DFT results

We ran rSCAN on Si2GeN4 (Imma) (remark: doubtful: it includes the strain energy of another functional's geometry) and found that its formation energy is -0.69 eV per atom.
We ran rVV10 on stishovite (SiO2) (P42/mnm) (remark: doubtful: it includes the strain energy of another functional's geometry) and found that its formation energy is -2.73 eV per atom. When it is measured, the formation enthalpy is -874.4 kJ/mol (stishovite, 298 K).
When a sheet of 1T-NbSe2 (P-3m1) (1 layer) is calculated with DFT (PBE) (remark: doubtful: it includes the strain energy of another functional's geometry), the formation energy is -0.83 eV per atom.
We ran MACE-MPA-0+D3(BJ) (machine-learned potential) on Li2CdSiO4 (C2221) and found that its formation energy is -2.35 eV per atom.
We ran DFT (PBEsol) on Fe2RuCo3Ni6 (Cm) and found that its formation energy is 0.05 eV per atom.
When Al4PSbAs2 (Pm) is calculated with PBE+D3(BJ), the formation energy is -0.37 eV per atom.
We ran PET-MAD-S 1.6 (machine-learned potential) on Zn2STe (R3m) and found that its formation energy is -0.73 eV per atom.
When CoNi3H4 (Pm-3m) is calculated with r2SCAN meta-GGA (remark: doubtful: it includes the strain energy of another functional's geometry), the formation energy is 0.03 eV per atom.
When Pb4SnSeTe2S2 (Imm2) is calculated with DFT (PBE), the formation energy is -0.42 eV per atom.
We ran DFT (PBEsol) on SrCaNbTiO6 (Pmmm) and found that its formation energy is -3.10 eV per atom.
When NaBiTi2O6 (C2/m) is calculated with SevenNet-l3i5 (machine-learned potential), the formation energy is -2.41 eV per atom.
When orthorhombic AgInS2 is calculated with DFT (PBEsol), the formation energy is -0.44 eV per atom.
We ran SCAN on YSc4AlN6 (C2/m) (remark: doubtful: it includes the strain energy of another functional's geometry) and found that its formation energy is -1.95 eV per atom.
When Ba2CuWO6 (I4/m) is calculated with vdW-DF-cx (remark: doubtful: it relaxed to a cell whose proportions differ from the given one's by over 8%), the formation energy is -2.62 eV per atom.
We ran DFT (PBE) on IrTe2 (C2/m) and found that its formation energy is -0.29 eV per atom.
When FeB-type TiSi (Pnma) is calculated with DFT (PBEsol) (remark: doubtful: it includes the strain energy of another functional's geometry), the formation energy is -0.85 eV per atom. In the lab, it shows a formation enthalpy of -39.2 kcal/mol (orthorhombic).
We ran MACE-MPA-0 (machine-learned potential) on Ru4GeSi3 (R3) and found that its formation energy is -0.56 eV per atom.
When NbTi3C4 (Pmmm) is calculated with DFT (PBE) (remark: doubtful: it includes the strain energy of another functional's geometry), the formation energy is -0.85 eV per atom.
We ran DFT (PBE) on Cu2InAlO4 (C2/m) and found that its formation energy is -1.55 eV per atom.
We ran MACE-MPA-0 (machine-learned potential) on GaAlAsSb (R3m) and found that its formation energy is -0.28 eV per atom.
When Hf2Ag (I4/mmm) is calculated with DFT (PBE), the formation energy is -0.12 eV per atom.
We ran PET-OMat-S (machine-learned potential) on TiPtNiAl3 (Amm2) and found that its formation energy is -0.65 eV per atom.
We ran MACE-MPA-0 (machine-learned potential) on a two-dimensional (2D) nanosheet of IrRh3As4I4 and found that its formation energy is -0.11 eV per atom.
We ran PET-OMat-S (machine-learned potential) on CoNi3B2 (Fmm2) and found that its formation energy is -0.26 eV per atom.
When ZnGeN2 (R3m) is calculated with PET-OMat-S+D3(BJ) (machine-learned potential), the formation energy is -0.16 eV per atom.
When InAl2B3N6 (Cm) is calculated with MACE-MPA-0 (machine-learned potential), the formation energy is -0.65 eV per atom.
When ZrTa5C6 (C2/m) is calculated with PET-MAD-S 1.6 (machine-learned potential), the formation energy is -0.79 eV per atom.
When a two-dimensional (2D) nanosheet of rhombohedral Bi2Se3 (R-3m) (1 layer) is calculated with PBE+D3(BJ), the formation energy is -0.32 eV per atom.
When LaIrGe3 (I4mm) is calculated with r2SCAN meta-GGA (remark: doubtful: it includes the strain energy of another functional's geometry), the formation energy is -0.79 eV per atom.
We ran DFT (PBE) on Al2Ga2P3As (Amm2) and found that its formation energy is -0.49 eV per atom.
When rock-salt CsBr is calculated with MACE-MPA-0 (machine-learned potential), the formation energy is -1.92 eV per atom. In the lab, CsBr (Pm-3m) shows a formation enthalpy of -405.8 kJ/mol (298 K).
We ran DFT-LDA on Ag6SbAsO8 (P23) and found that its formation energy is -0.61 eV per atom.